Calculated properties

gas-phase conversion of SiHCl3 to SiHCl2NHN(CH3)2 via protonolysis by (CH3)2NNH2 with release of HCl / transition-state theory with Eckart tunneling on r²SCAN-D4//ωB97X-D3(BJ) (remark: the same calculation in ωB97M-V missed its lab check on rates) / base-10 logarithm of the limiting high-pressure rate constant k_∞ in cm³ molecule⁻¹ s⁻¹ at 100 °C -21.5 / base-10 logarithm of the limiting high-pressure rate constant k_∞ in cm³ molecule⁻¹ s⁻¹ at 200 °C -20.2 / base-10 logarithm of the limiting high-pressure rate constant k_∞ in cm³ molecule⁻¹ s⁻¹ at 300 °C -19.4 / base-10 logarithm of the limiting high-pressure rate constant k_∞ in cm³ molecule⁻¹ s⁻¹ at 400 °C -18.7
amorphous Si3N4 with surface densities of 4.3 NH2 and 4.3 NH per nm², reaction N-H* + MoF6 → N-MoF5* + HF, supercell area of 1.16 nm² / rev-vdW-DF2//r²SCAN+rVV10 (remark: r2SCAN+rVV10 missed its lab check on barriers; a lower path may exist; its edge-sharing tetrahedra may be unusually reactive; one patch of a glass that a learned potential made; the slab has a lower form) / activation barrier from the adsorbed state 0.58 eV / transition-state energy relative to the separated reactants -0.38 eV
rutile stannic oxide [P42/mnm], oxygen-site hydrogen (H_O), charge state +1, free-carrier scattering neglected, defect concentration 1 × 10²⁰ cm⁻³, T = 300 K, RTA / HSE06 (partly with r²SCAN force constants) + T-matrix and Boltzmann transport (remark: the same calculation in r2SCAN missed its lab check on dopants that give free carriers; the defect's scattering is probably a little low) / upper cutoff frequency for 50% of the cumulative phonon thermal conductivity 3.4 THz / phonon MFP at 50% thermal conductivity accumulation 38 nm
perovskite (BaTiO3)_8 cell with La occupying 2 of the Ba positions and 1 more left vacant, most stable arrangement identified, unstressed, Cm (No. 8), pseudo-cubic frame a ≤ b ≤ c, mechanically clamped monodomain at 0 K / LDA (remark: the same calculation in r2SCAN+rVV10 missed its lab check; a very soft mode makes the permittivity uncertain along one axis; functionals disagree over twofold along one direction; functionals disagree on how polar it is; the cell is polar, so this may be a frozen ferroelectric's response) / lowest principal static k-value 405 / middle eigenvalue of the static dielectric tensor 1240 / highest principal value of the static permittivity tensor 1350